compound  system  method  remark  segregation energy from the same defect in bulk WSi2 (negative if bound) [eV]
diffusion of the Si vacancy along the (103)[010] symmetric tilt grain boundary in C11b WSi2  -  PBEsol  not checked against measurements  -1.54
diffusion of the Si self-interstitial along the coincidence interface of tetragonal WSi2(110) with Ti-terminated TiN(111)  4:9 lattice match, 0.2° rotation, strains of 1.2% and 0.4% in TiN  PBEsol  the same calculation in r2SCAN missed its lab check; an idealized interface  -3.05